We ran r2SCAN with HSE06 band edges on Ge on Si's site in GeSiS4 (I-4) (in the growth that favours it most) (remark: further charges may be stable) and found that its ΔEf(q = +2) with the Fermi energy at the VBM is 0.14 eV, its ΔEf(q = +1) with the Fermi energy at the VBM is -0.06 eV and its ΔEf(q = 0) with the Fermi energy at the VBM is 0.02 eV.
We ran r2SCAN+rVV10 with HSE06 band edges on a selenium self-interstitial in Ge₂SeTe (R3m, No. 160) (remark: further charges may be stable) and found that its ε(1-/0) − Ev is 0.01 eV, its Ec − ε(1-/0) is 0.44 eV, its ε(2-/1-) − Ev is 0.04 eV and its Ec − ε(2-/1-) is 0.41 eV.